DFT results

Task: estimate the r²SCAN+rVV10 result for the removal of one surface atom as H2O(g) on amorphous Ta₂O₅ with OH (rearranged, 4.7 HCl adsorbed per nm²) (1.27 nm² surface cell) (remark: not checked against measurements; a rebuilt layer, which a real surface needn't reach; an upper bound; one patch of a glass that a learned potential made; the starting surface has a lower form).
Answer: removal energy (at the easiest site found, with any ligands taken from the surface) 0.79 eV